Simulation summary

Compound  Symmetry  System  Functional  Remark  Result
YI3  -  freestanding sheet  HLE16  -  ionization potential (IP) 8.2 eV
(10-10)-oriented Mg6IrPd2 surface  P-3m1  7.9 Å film  HSE06  -  work function φ 3.8 eV
MgSc5Pt4  P4/mmm  neutral magnesium vacancy, 40-atom cell, from the pure elements  r²SCAN  doubtful  defect formation enthalpy ΔHf 1.2 eV
Zr8NO2  -  film with its surfaces parallel to the (10-10) planes, about 12 Å thick (on the ordered crystal's own axes), with Se for the outermost O  HSEsol  -  density of states N(E) averaged over approximately EF ± 0.2 eV 0.599 states/eV per atom
LiBa4Sb3O12  Im-3m  yttrium-on-barium substitution, 1 in 8  r²SCAN  -  computed largest energy gap near the Fermi level 2.240 eV; computed highest occupied to lowest unoccupied eigenvalue gap 0.000 eV
Ba2Sn3S8  C2/m  bromine-on-sulfur substitution (site 2 of 3), 1 in 16  HSE06  doubtful: it includes the strain energy of another functional's geometry  substitution energy E_sub 0.0 eV
Mo2C  Pnnm  (010) surface, 5.2 Å film  HISS+SOC  doubtful: it includes the strain energy of another functional's geometry  specific surface energy 3.4 J/m^2
Mn2FeSi  I4/mmm  arsenic-on-silicon substitution, 1 in 8  PBEsol  doubtful  substitution energy E_sub 1.0 eV
Ba3BiO  Pm-3m  Ge substituting for Bi, 1 in 8  vdW-DF3-opt2  doubtful  density of states N(E) averaged over approximately EF ± 0.4 eV 0.595 states/eV per atom
AgGeTaO5  C2/c  magnesium-on-silver substitution, 1 in 4  HSE06  doubtful: it includes the strain energy of another functional's geometry  substitution energy E_sub -2.2 eV
Ge3S2I2  C2/m  -  rVV10  doubtful  average electron effective mass 0.21 m0
6R-TaS2  -  cadmium-on-tantalum substitution (site 2 of 2), 1 in 8  rVV10  -  substitution energy E_sub 3.7 eV
(010)-oriented RhAsS surface  Pca2_1  17.3 Å film  LDA  doubtful: it includes the strain energy of another functional's geometry  specific surface energy 1.7 J/m^2
Ca2Pd5PtAl4  Cmmm  -  LDA  doubtful: the cell and its end members may not have kept one structure  mixing enthalpy with respect to P6/mmm CaPt3Al2 and P6/mmm CaPd3Al2 -4.662 meV per atom
Ba2AlGa3Se8  Pm  -  AM05  -  computed band gap 2.3 eV
(001)-oriented Co8Al surface  I4/mmm  3.5 Å film  r²SCAN  -  work function φ 4.5 eV
EuRhSi3  I4mm  -  HSE06  doubtful: it includes the strain energy of another functional's geometry  enthalpy of formation -0.7 eV/atom
(10-11)-oriented Rh3Sn4 surface  R-3m  7.0 Å film  vdW-DF-C09  -  work function φ 4.3 eV
GaAlSb2  R3m  -  HSE06  -  computed largest energy gap near the Fermi level 1.164 eV; computed highest occupied to lowest unoccupied eigenvalue gap 1.164 eV
Ca5Zn3  Fmmm  nickel-on-zinc substitution (8-fold site), 1 in 12  r²SCAN  doubtful  substitution energy E_sub 0.9 eV
(110)-oriented Ti2Nb2CN3 surface  P4mm  8.7 Å film  N12  doubtful: it includes the strain energy of another functional's geometry  specific surface energy 1.4 J/m^2
Pb2SiGe7  Imm2  -  PBEsol  -  volume 26 Å3/atom
HfZr5AlAs2  Amm2  -  HSE06  -  volume 20 Å3/atom
ZnCu3S4  P-43m  -  PET-OMAD-S (machine-learned potential)  -  compression modulus 88 GPa
(100)-oriented Ag2In3 surface  C2/m  4.5 Å film  HISS  -  computed band gap 0.0 eV
PtPd4Cu4  I4/mmm  neutral copper vacancy, 27-atom cell  SOGGA  -  density of states N(E) averaged over approximately EF ± 0.4 eV 1.096 states/eV per atom
La2ZnTiO6  P21/c  Cl substituting for O (site 3 of 3), 1 in 24  MS0  -  net spin magnetization integrated over the cell 1 μB; maximum spin magnetic moment on a single atom 0.802 μB
PbNbF6  Fm-3m  V substituting for Nb, 1 in 4  r²SCAN  doubtful: the cells may differ in a second way, such as a distortion that only some of them made, so their differences needn't come from the stated change  relative change in mean atomic volume -11.67 %
CsNa2TaSe2S2  Fmm2  -  HSE06  -  computed band gap 3.1 eV
Cd2Zn3Se5  I-4m2  copper-on-zinc substitution (site 1 of 2), 1 in 9  r²SCAN  -  unit cell dimension a 4.121 Å; unit-cell parameter c 29.28 Å; average distance from the impurity site to the 4 nearest atoms 2.421 Å; relative change in mean atomic volume -0.712 %
Nb2Rh  I4/mcm  (101) surface, 4.0 Å film  r2SCAN+SOC  doubtful: it includes the strain energy of another functional's geometry  specific surface energy 2.4 J/m^2
Sr3PtSn3  P-1  -  optB88-vdW  -  density of states N(E) averaged over approximately EF ± 0.4 eV 0.442 states/eV per atom